[r²SCAN+D3(BJ)] trigonal Ga2B4As3Sb3 [P3m1, trigonal] (remark: doubtful: it includes the strain energy of another functional's geometry): formation energy = 0.07 eV per atom